Computed values

HCHO adsorbed on the Ni/Si termination of NiSi(111) by rev-vdW-DF2 (remark: this method missed its lab check) => adsorption energy (negative if bound) -2.24 eV, formation energy (against CH4(g), H2O(g) and H2(g)) 0.10 eV
BCl3 on pristine hexagonal wurtzite ZnO(10-10), coverage 0.75 per nm², intact by RPBE-D3//r2SCAN+rVV10 (remark: not checked against measurements; at best metastable, as a reacted form is lower in r2SCAN+rVV10) => adsorption energy (negative if bound) -2.27 eV